Simulation summary

Sr₂Au₃Ga₄Bi (#21), Cd substituting for Au (5-fold site), 1 of 9 replaced by PET-MAD-S 1.6 (machine-learned potential) -> substitution energy 1.0 eV
BaHf₄S₈ (#166), O substituting for S (site 2 of 2), 1 of 16 replaced by SevenNet-0 (machine-learned potential) -> substitution energy -2.5 eV